tetragonal mercury cadmium zinc sulfide Hg2CdZnS4 (I-42m) by r2SCAN with spin-orbit coupling → r2SCAN spin splitting at the valence band maximum 0.000 meV, VBM k-linear spin-splitting strength (r2SCAN+SOC) 0.22 eV Å, proportion of Rashba-type spin texture at the VB edge calculated with r²SCAN 0.00 %, r2SCAN spin splitting at the conduction band minimum 0.000 meV, linear spin-splitting coefficient at the conduction band minimum (r2SCAN) 0.07 eV Å
rhombohedral manganese zirconium sulfide MnZr3S8 (R-3m) by r2SCAN+rVV10 → sliding energy barrier 1.97 meV/Å^2, interlayer sliding barrier (at the harder gap if there are two) 1.97 meV/Å^2